Relaxed structures from a DFT study of interstitial Be at the Lomer edge dislocation in Si (Fd-3m)

They can include metastable forms and reference structures, such as a clean host or a free molecule. Learned potentials proposed many of the starting structures, and made any amorphous part.

The defect in the dipole's cell (BeSi560, charge +1, net moment 1 μB), relaxed in r2SCAN:
561
Lattice="19.118 -19.3038 -1.9265 19.1181 19.3038 1.9234 0 0 15.3992" pbc="T T T"
Si 19.194 -17.25 -0.002
Si 21.212 -15.867 -0.002
Si 17.385 -15.842 -0.002
Si 15.894 -11.678 -0.002
Si 19.628 -11.74 -0.002
Si 23.469 -11.735 -0.003
Si 12.126 -11.553 -0.004
Si 25.449 -10.372 -0.003
Si 10.194 -10.29 0.004
Si 14.052 -10.291 -0.002
Si 17.785 -10.317 -0.001
Si 21.552 -10.346 -0.003
Si 8.273 -6.468 -0.001
Si 12.117 -6.468 -0.001
Si 15.829 -6.307 -0.001
Si 19.537 -6.187 0.001
Si 23.4 -6.168 -0.002
Si 27.355 -6.045 -0.004
Si 31.28 -6.047 -0.006
Si 10.195 -5.236 -0.001
Si 6.49 -5.019 -0.001
Si 13.901 -5.02 -0.001
Si 17.582 -4.813 -0.001
Si 21.404 -4.797 0.002
Si 25.295 -4.747 -0.004
Si 33.335 -4.742 -0.003
Si 29.32 -4.588 -0.009
Si 9.004 -1.243 -0.001
Si 11.386 -1.244 -0.001
Si 5.41 -0.765 0
Si 14.979 -0.764 -0.002
Si 1.539 -0.709 0
Si 18.85 -0.71 -0.002
Si 22.719 -0.668 0
Si 35.902 -0.669 -0.003
Si 26.66 -0.574 0.001
Si 31.962 -0.549 -0.003
Si 18.846 -18.593 1.923
Si 17.578 -14.487 1.923
Si 21.393 -14.497 1.923
Si 19.531 -13.107 1.923
Si 23.395 -13.137 1.922
Si 15.828 -12.991 1.923
Si 10.195 -9.004 1.924
Si 14.051 -9.007 1.923
Si 17.785 -8.981 1.923
Si 21.553 -8.955 1.922
Si 25.45 -8.937 1.922
Si 29.314 -8.932 1.922
Si 8.262 -7.742 1.924
Si 12.129 -7.742 1.924
Si 15.896 -7.621 1.924
Si 19.631 -7.559 1.923
Si 23.472 -7.571 1.922
Si 27.379 -7.489 1.922
Si 10.195 -3.991 1.924
Si 6.584 -3.719 1.924
Si 13.809 -3.719 1.924
Si 17.394 -3.457 1.924
Si 21.227 -3.424 1.93
Si 25.174 -3.352 1.922
Si 33.465 -3.345 1.923
Si 29.33 -3.131 1.913
Si 8.507 -2.476 1.924
Si 11.885 -2.477 1.924
Si 4.986 -2.097 1.925
Si 15.407 -2.096 1.923
Si 19.205 -2.05 1.924
Si 23.083 -2.017 1.922
Si 35.568 -2.021 1.922
Si 27.091 -1.935 1.913
Si 31.567 -1.901 1.919
Si 7.938 1.895 1.924
Si 12.449 1.894 1.924
Si 3.936 2.021 1.924
Si 16.449 2.022 1.923
Si 20.295 2.056 1.918
Si 24.06 2.115 1.898
Si 34.515 2.098 1.92
Si 27.623 2.468 1.902
Si 30.994 2.485 1.911
Si 10.194 3.109 1.924
Si 6.042 3.342 1.924
Si 14.343 3.342 1.923
Si 18.286 3.442 1.922
Si 22.089 3.478 1.911
Si 25.678 3.741 1.85
Si 32.922 3.727 1.919
Si 29.304 3.999 1.93
Si 8.257 7.48 1.924
Si 12.13 7.48 1.924
Si 16.034 7.57 1.923
Si 19.871 7.569 1.922
Si 23.613 7.624 1.927
Si 27.374 7.755 1.926
Si 10.194 8.923 1.923
Si 14.055 8.933 1.923
Si 17.948 8.961 1.923
Si 21.719 8.985 1.928
Si 25.451 9.016 1.925
Si 23.68 12.998 1.923
Si 16.11 13.137 1.924
Si 19.975 13.111 1.923
Si 18.11 14.498 1.923
Si 21.926 14.49 1.923
Si 19.194 -17.25 3.848
Si 21.212 -15.867 3.848
Si 17.385 -15.842 3.848
Si 15.894 -11.679 3.849
Si 19.628 -11.74 3.848
Si 23.469 -11.735 3.847
Si 25.45 -10.372 3.847
Si 10.194 -10.29 3.844
Si 14.052 -10.291 3.849
Si 17.785 -10.317 3.848
Si 21.552 -10.346 3.847
Si 8.273 -6.468 3.85
Si 12.117 -6.469 3.849
Si 15.828 -6.308 3.849
Si 19.534 -6.191 3.848
Si 23.4 -6.169 3.847
Si 27.355 -6.044 3.847
Si 31.278 -6.043 3.847
Si 10.195 -5.236 3.849
Si 6.49 -5.019 3.849
Si 13.901 -5.021 3.849
Si 17.582 -4.814 3.848
Si 21.402 -4.804 3.847
Si 25.296 -4.747 3.847
Si 33.336 -4.743 3.847
Si 29.318 -4.582 3.847
Si 9.005 -1.242 3.849
Si 11.388 -1.243 3.849
Si 5.41 -0.764 3.849
Si 14.984 -0.763 3.848
Si 1.538 -0.709 3.849
Si 18.859 -0.706 3.848
Si 22.731 -0.655 3.849
Si 35.9 -0.668 3.847
Si 26.688 -0.626 3.847
Si 31.956 -0.552 3.847
Si 7.545 0.545 3.849
Si 12.846 0.546 3.849
Si 3.602 0.668 3.849
Si 16.792 0.672 3.848
Si 20.661 0.73 3.848
Si 24.576 0.771 3.846
Si 34.092 0.767 3.846
Si 28.126 1.197 3.846
Si 30.527 1.266 3.848
Be 26.043 2.561 3.849
Si 10.193 4.57 3.849
Si 6.169 4.739 3.849
Si 14.216 4.739 3.849
Si 18.104 4.808 3.848
Si 21.897 4.812 3.848
Si 25.61 5.023 3.848
Si 33.018 5.023 3.847
Si 29.323 5.247 3.847
Si 8.231 6.033 3.849
Si 12.155 6.033 3.849
Si 16.105 6.17 3.849
Si 19.959 6.207 3.848
Si 23.653 6.294 3.848
Si 27.403 6.47 3.848
Si 31.245 6.481 3.847
Si 21.721 10.325 3.848
Si 25.454 10.302 3.848
Si 14.057 10.367 3.849
Si 17.951 10.351 3.849
Si 16.033 11.736 3.849
Si 19.874 11.744 3.848
Si 23.609 11.687 3.848
Si 12.132 11.815 3.848
Si 22.117 15.846 3.848
Si 18.292 15.868 3.849
Si 20.307 17.252 3.848
Si 12.126 -11.553 3.851
Si 18.847 -18.593 5.773
Si 17.578 -14.486 5.773
Si 21.394 -14.497 5.772
Si 19.531 -13.107 5.772
Si 23.395 -13.137 5.772
Si 15.828 -12.99 5.774
Si 10.192 -9.01 5.772
Si 14.05 -9.008 5.774
Si 17.785 -8.981 5.773
Si 21.552 -8.955 5.772
Si 25.45 -8.937 5.772
Si 29.314 -8.932 5.772
Si 8.261 -7.745 5.773
Si 12.126 -7.746 5.772
Si 15.895 -7.621 5.774
Si 19.631 -7.559 5.772
Si 23.472 -7.571 5.772
Si 27.379 -7.49 5.773
Si 10.195 -3.991 5.774
Si 6.584 -3.719 5.774
Si 13.809 -3.719 5.773
Si 17.394 -3.458 5.772
Si 21.227 -3.425 5.765
Si 25.174 -3.353 5.772
Si 33.465 -3.345 5.772
Si 29.33 -3.131 5.781
Si 8.507 -2.476 5.773
Si 11.885 -2.477 5.774
Si 4.986 -2.097 5.774
Si 15.407 -2.096 5.773
Si 19.205 -2.051 5.772
Si 23.083 -2.018 5.774
Si 35.568 -2.021 5.772
Si 27.091 -1.935 5.781
Si 31.567 -1.9 5.775
Si 7.938 1.895 5.774
Si 12.449 1.894 5.774
Si 3.936 2.021 5.774
Si 16.449 2.022 5.774
Si 20.295 2.056 5.778
Si 24.06 2.114 5.796
Si 34.515 2.098 5.772
Si 27.623 2.468 5.792
Si 30.994 2.485 5.784
Si 10.193 3.109 5.774
Si 6.042 3.342 5.774
Si 14.343 3.342 5.774
Si 18.285 3.442 5.775
Si 22.089 3.478 5.785
Si 25.678 3.742 5.846
Si 32.922 3.727 5.775
Si 29.303 3.999 5.764
Si 8.258 7.48 5.774
Si 12.13 7.48 5.774
Si 16.034 7.57 5.774
Si 19.871 7.569 5.775
Si 23.613 7.624 5.768
Si 27.374 7.755 5.769
Si 10.194 8.923 5.774
Si 14.055 8.933 5.774
Si 17.948 8.961 5.774
Si 21.719 8.985 5.768
Si 25.451 9.016 5.77
Si 23.68 12.998 5.773
Si 16.11 13.136 5.774
Si 19.975 13.111 5.773
Si 18.11 14.498 5.773
Si 21.926 14.49 5.773
Si 19.198 -17.25 7.698
Si 21.214 -15.867 7.697
Si 17.389 -15.842 7.698
Si 15.894 -11.679 7.7
Si 19.628 -11.74 7.697
Si 23.469 -11.735 7.697
Si 12.123 -11.558 7.698
Si 25.449 -10.372 7.697
Si 10.197 -10.285 7.701
Si 14.049 -10.295 7.697
Si 17.785 -10.317 7.698
Si 21.552 -10.346 7.697
Si 8.273 -6.47 7.698
Si 12.116 -6.47 7.696
Si 15.828 -6.308 7.698
Si 19.537 -6.187 7.694
Si 23.4 -6.168 7.696
Si 27.355 -6.045 7.699
Si 31.279 -6.046 7.7
Si 10.195 -5.237 7.698
Si 6.49 -5.02 7.698
Si 13.9 -5.021 7.697
Si 17.582 -4.813 7.697
Si 21.404 -4.797 7.693
Si 25.295 -4.747 7.699
Si 33.335 -4.741 7.697
Si 29.32 -4.589 7.703
Si 9.004 -1.244 7.699
Si 11.386 -1.244 7.699
Si 5.41 -0.765 7.699
Si 14.979 -0.765 7.698
Si 1.539 -0.709 7.699
Si 18.85 -0.71 7.698
Si 22.719 -0.668 7.695
Si 35.902 -0.669 7.697
Si 26.66 -0.574 7.693
Si 31.962 -0.549 7.697
Si 7.545 0.545 7.699
Si 12.844 0.545 7.699
Si 3.602 0.668 7.699
Si 16.785 0.67 7.699
Si 20.657 0.714 7.699
Si 24.531 0.76 7.702
Si 34.095 0.765 7.698
Si 28.116 1.211 7.715
Si 30.5 1.238 7.7
Si 10.193 4.57 7.699
Si 6.169 4.739 7.699
Si 14.216 4.74 7.699
Si 18.105 4.811 7.7
Si 21.908 4.827 7.708
Si 33.018 5.026 7.7
Si 29.308 5.235 7.7
Si 8.231 6.033 7.699
Si 12.155 6.034 7.699
Si 16.105 6.17 7.7
Si 19.961 6.209 7.703
Si 23.654 6.325 7.701
Si 27.406 6.495 7.701
Si 31.232 6.47 7.695
Si 21.724 10.321 7.696
Si 25.454 10.298 7.698
Si 14.057 10.367 7.699
Si 17.952 10.35 7.699
Si 16.034 11.735 7.699
Si 19.877 11.742 7.697
Si 23.61 11.685 7.697
Si 12.132 11.815 7.699
Si 22.117 15.846 7.698
Si 18.291 15.868 7.698
Si 20.307 17.252 7.698
Si 25.605 5.079 7.755
Si 18.848 -18.593 9.623
Si 17.579 -14.486 9.623
Si 21.394 -14.497 9.622
Si 19.531 -13.107 9.622
Si 23.395 -13.137 9.622
Si 15.826 -12.993 9.623
Si 10.196 -9.003 9.623
Si 14.049 -9.011 9.623
Si 17.786 -8.979 9.622
Si 21.552 -8.955 9.621
Si 25.45 -8.937 9.622
Si 29.313 -8.932 9.623
Si 8.262 -7.743 9.624
Si 12.129 -7.742 9.623
Si 15.894 -7.623 9.623
Si 19.633 -7.556 9.621
Si 23.471 -7.57 9.621
Si 27.378 -7.49 9.623
Si 10.194 -3.992 9.623
Si 6.583 -3.72 9.624
Si 13.806 -3.722 9.623
Si 17.391 -3.458 9.622
Si 21.219 -3.432 9.621
Si 25.164 -3.348 9.622
Si 33.463 -3.344 9.622
Si 29.317 -3.119 9.622
Si 8.506 -2.477 9.623
Si 11.884 -2.478 9.624
Si 4.986 -2.098 9.624
Si 15.403 -2.098 9.623
Si 19.201 -2.052 9.623
Si 23.064 -2.02 9.622
Si 35.568 -2.022 9.622
Si 27.062 -1.908 9.626
Si 31.565 -1.898 9.623
Si 7.939 1.894 9.624
Si 12.449 1.894 9.623
Si 3.937 2.021 9.624
Si 16.448 2.022 9.623
Si 20.3 2.055 9.623
Si 24.091 2.1 9.618
Si 34.521 2.098 9.622
Si 27.622 2.475 9.625
Si 30.999 2.476 9.623
Si 10.193 3.109 9.623
Si 6.043 3.342 9.623
Si 14.342 3.342 9.624
Si 18.287 3.439 9.624
Si 22.107 3.462 9.624
Si 25.697 3.711 9.633
Si 32.923 3.72 9.622
Si 29.309 3.988 9.623
Si 8.257 7.48 9.624
Si 12.13 7.48 9.624
Si 16.033 7.571 9.624
Si 19.869 7.572 9.628
Si 23.606 7.633 9.63
Si 27.38 7.761 9.632
Si 10.194 8.923 9.624
Si 14.055 8.933 9.624
Si 17.947 8.963 9.626
Si 21.715 8.991 9.624
Si 25.452 9.016 9.624
Si 23.68 12.998 9.622
Si 16.109 13.138 9.623
Si 19.975 13.11 9.621
Si 18.11 14.498 9.622
Si 21.926 14.49 9.622
Si 19.198 -17.25 11.548
Si 21.214 -15.867 11.547
Si 17.389 -15.842 11.547
Si 15.895 -11.677 11.547
Si 19.628 -11.739 11.547
Si 23.468 -11.735 11.547
Si 12.123 -11.558 11.549
Si 25.449 -10.372 11.547
Si 10.197 -10.285 11.546
Si 14.049 -10.294 11.549
Si 17.786 -10.315 11.547
Si 21.552 -10.346 11.547
Si 8.273 -6.47 11.55
Si 12.115 -6.47 11.55
Si 15.827 -6.309 11.547
Si 19.534 -6.191 11.547
Si 23.397 -6.169 11.547
Si 27.352 -6.041 11.547
Si 31.276 -6.041 11.547
Si 10.194 -5.237 11.549
Si 6.49 -5.02 11.549
Si 13.899 -5.022 11.549
Si 17.58 -4.814 11.547
Si 21.4 -4.803 11.547
Si 25.291 -4.746 11.547
Si 33.334 -4.741 11.547
Si 29.314 -4.58 11.547
Si 9.004 -1.244 11.548
Si 11.386 -1.244 11.549
Si 5.41 -0.765 11.549
Si 14.978 -0.765 11.547
Si 1.54 -0.71 11.549
Si 18.848 -0.709 11.548
Si 22.722 -0.667 11.548
Si 35.904 -0.668 11.546
Si 26.661 -0.553 11.547
Si 31.962 -0.547 11.547
Si 7.545 0.545 11.549
Si 12.843 0.545 11.548
Si 3.603 0.668 11.549
Si 16.785 0.67 11.547
Si 20.656 0.713 11.548
Si 24.53 0.765 11.547
Si 34.096 0.765 11.546
Si 28.121 1.234 11.547
Si 30.503 1.24 11.547
Si 10.194 4.57 11.548
Si 6.169 4.739 11.548
Si 14.217 4.739 11.548
Si 18.107 4.809 11.548
Si 21.917 4.819 11.548
Si 25.603 5.031 11.547
Si 33.015 5.022 11.547
Si 29.311 5.238 11.547
Si 8.232 6.033 11.548
Si 12.155 6.033 11.548
Si 16.107 6.168 11.548
Si 19.967 6.201 11.548
Si 23.671 6.31 11.548
Si 27.391 6.473 11.547
Si 31.233 6.471 11.547
Si 21.72 10.328 11.547
Si 25.454 10.302 11.547
Si 14.057 10.366 11.55
Si 17.949 10.354 11.548
Si 16.031 11.738 11.549
Si 19.873 11.746 11.548
Si 23.61 11.687 11.547
Si 22.117 15.845 11.548
Si 18.292 15.867 11.548
Si 20.307 17.251 11.548
Si 12.133 11.813 11.551
Si 18.847 -18.593 13.473
Si 17.578 -14.486 13.472
Si 21.393 -14.497 13.472
Si 19.531 -13.107 13.472
Si 23.395 -13.137 13.472
Si 15.828 -12.99 13.472
Si 10.192 -9.01 13.475
Si 14.051 -9.007 13.472
Si 17.786 -8.979 13.474
Si 21.552 -8.955 13.472
Si 25.45 -8.937 13.472
Si 29.314 -8.932 13.471
Si 8.261 -7.745 13.475
Si 12.126 -7.746 13.475
Si 15.896 -7.62 13.473
Si 19.632 -7.557 13.474
Si 23.471 -7.57 13.472
Si 27.378 -7.49 13.471
Si 10.195 -3.991 13.473
Si 6.583 -3.719 13.474
Si 13.807 -3.72 13.473
Si 17.391 -3.459 13.472
Si 21.219 -3.431 13.473
Si 25.164 -3.348 13.471
Si 33.462 -3.343 13.472
Si 29.317 -3.119 13.471
Si 8.506 -2.476 13.473
Si 11.884 -2.477 13.474
Si 4.985 -2.097 13.474
Si 15.404 -2.097 13.473
Si 19.201 -2.052 13.472
Si 23.064 -2.02 13.473
Si 35.567 -2.021 13.471
Si 27.062 -1.908 13.467
Si 31.565 -1.898 13.471
Si 7.939 1.894 13.473
Si 12.449 1.894 13.473
Si 3.937 2.021 13.474
Si 16.448 2.022 13.473
Si 20.3 2.055 13.472
Si 24.091 2.1 13.476
Si 34.521 2.098 13.47
Si 27.622 2.475 13.469
Si 30.999 2.476 13.471
Si 10.193 3.109 13.473
Si 6.043 3.342 13.473
Si 14.342 3.342 13.473
Si 18.286 3.439 13.472
Si 22.107 3.462 13.472
Si 25.697 3.711 13.462
Si 32.923 3.72 13.472
Si 29.309 3.988 13.47
Si 8.257 7.48 13.473
Si 12.13 7.48 13.473
Si 16.035 7.569 13.473
Si 19.869 7.572 13.468
Si 23.606 7.633 13.466
Si 27.38 7.761 13.463
Si 10.194 8.922 13.473
Si 14.056 8.93 13.473
Si 17.947 8.963 13.471
Si 21.715 8.991 13.471
Si 25.452 9.016 13.471
Si 23.68 12.998 13.473
Si 16.108 13.138 13.474
Si 19.975 13.11 13.475
Si 18.11 14.498 13.474
Si 21.926 14.49 13.473
Si 25.605 5.078 15.341
Si 7.545 0.545 15.398
Si 12.844 0.545 15.398
Si 3.602 0.668 15.399
Si 16.786 0.67 15.397
Si 20.657 0.714 15.396
Si 24.531 0.76 15.392
Si 34.095 0.765 15.395
Si 28.116 1.211 15.379
Si 30.5 1.238 15.395
Si 10.193 4.57 15.398
Si 6.169 4.739 15.398
Si 14.217 4.739 15.398
Si 18.105 4.811 15.396
Si 21.908 4.827 15.387
Si 33.018 5.026 15.393
Si 29.308 5.235 15.394
Si 8.231 6.033 15.398
Si 12.155 6.033 15.398
Si 16.106 6.169 15.397
Si 19.961 6.209 15.393
Si 23.654 6.325 15.394
Si 27.406 6.495 15.393
Si 31.231 6.47 15.399
Si 21.724 10.321 15.399
Si 25.454 10.298 15.397
Si 14.058 10.365 15.396
Si 17.952 10.351 15.398
Si 16.034 11.736 15.398
Si 19.877 11.742 15.4
Si 23.61 11.685 15.398
Si 12.133 11.813 15.396
Si 22.117 15.846 15.398
Si 18.291 15.869 15.398
Si 20.307 17.252 15.398
